First-principles data

compound, space group, case, theory, remark, result, experimental value
La₂SbO₂, "I4/mmm, #139", -, DFT-PBEsol, -, (ρλ)_c 9104 10⁻¹⁶ Ω m², -
Sr₂Zn₂In₂GaPb₃, "C2, #5", -, r2SCAN+rVV10, -, average volume per atom 27 Å^3/atom, -
Ge4SF6, R3, at 1.5 GPa, r2SCAN+D3(BJ), -, average volume per atom 16 Å^3/atom, -
Nb3SeS5, R3, -, rVV10, -, average volume per atom 20 Å^3/atom, -
Zn4OTe3, P-43m, -, TM, doubtful, mean density of states in a window of roughly ±0.2 eV centred on E_F 0.263 states/eV per atom, -
Sr2Fe2OS2Br2, I4/mmm, -, DFT-HSE06, without LO-TO splitting, top zone-centre optical mode 307 1/cm, -
AlCu, P6/mmm, +1.2% uniaxial strain along [1-100], HSEsol, -, computed E_g 0.0 eV, "unstrained AlCu (C2/m): band gap 0 eV (metallic, no gap)"
Na₂ZnO₂, "I4/mmm, #139", -, mBJ, doubtful, hole eff. mass (directional harmonic avg.) 2.671 mₑ, -
Cs2LiTlCl6, Fm-3m, "+1.5% biaxial strain in the (001) plane, other dimensions held", DFT-r2SCAN, -, average nearest-neighbor distance ⟨d_NN⟩ 2.832 Å; shortest bond length from Li to its first coordination sphere 2.600 Å; distance from lithium to the furthest atom in its first coordination sphere 2.683 Å, -
MgZr2Cu, P4mm, -, DFT-HSE06, -, mean density of states in a window of roughly ±0.2 eV centred on E_F 0.345 states/eV per atom; mean Fermi velocity ⟨v_F⟩ 5.248 10⁵ m/s, -
CaLaAuGa, "F4̄3m, #216", -, DFT-r2SCAN, -, average volume per atom 26 Å^3/atom, -
Au₃NbSe₄, "P4̄3m, #215", -, SCAN, -, average volume per atom 26 Å^3/atom, -
Cs2ZnCl4, I4/mmm, -, BEEF-vdW, -, incompressibility 14 GPa, -
NbAlCo₄, "F4̄3m, #216", -, DFT-HSE06, doubtful, wavenumber of the lowest-lying optical phonon at the Brillouin zone centre (negative if imaginary) 116.5 1/cm, -
Y₂Ti₃MnAl₄C₂, "Fmmm, #69", -, DFT-r2SCAN, not the ground state, mean density of states in a window of roughly ±0.4 eV centred on E_F 0.512 states/eV per atom; spin polarisation near the Fermi level 19.76 %; maximum local spin moment 2.737 Bohr magnetons, -
Ti₂WCu, "P4/mmm, #123", -, EAM (force field), doubtful: it relaxed to a cell whose proportions differ from the given one's by over 8%, polycrystalline shear modulus in the Voigt-Reuss-Hill approximation 65.68 GPa; Young's modulus E in the Hill approximation 173.2 GPa; stiffness matrix element C11 220.4 GPa; stiffness matrix element C12 128.0 GPa; stiffness matrix element C13 134.2 GPa; stiffness matrix element C33 199.3 GPa, -